DFT results

Formula & Case & Method & Remark & Result \\
\hline
W on Rh(110) in pseudomorphic registry & 2 monolayers & r2SCAN+rVV10 & the slab's magnetism may be an artefact & work function 4.48 eV; shortest distance from the first layer to substrate Rh 2.66 Å; Bader charge per atom of the first layer 0.52 e; magnitude of the top layer's Hirshfeld spin moment per atom 0.14 μB; top layer's d-band centre relative to the Fermi level 0.06 eV \\
initially bare Mo(100), after adsorbing 1.3 N per nm² & 0.79 nm² cell & rev-vdW-DF2//r2SCAN+rVV10 & r2SCAN+rVV10 missed its lab check on level shifts; r2SCAN+rVV10's magnetism here may be an artefact & work function 4.20 eV; change in work function from the unmodified surface -0.16 eV \\
NO overlayer on tetragonal MoSi2(112) with Si termination & 1.24 nm² cell & rev-vdW-DF2 & - & work function (0.8 per nm²) 4.79 eV; mean Bader charge per adsorbate (0.8 per nm²) -2.24 e \\
initially bare Al(111), after adsorbing 10.9 Cl per nm² & 0.83 nm² cell & rev-vdW-DF2//r2SCAN+rVV10 & a rebuilt layer, which a real surface needn't reach; r2SCAN+rVV10 missed its lab check on level shifts & work function 5.79 eV; change in work function from the unmodified surface 1.55 eV \\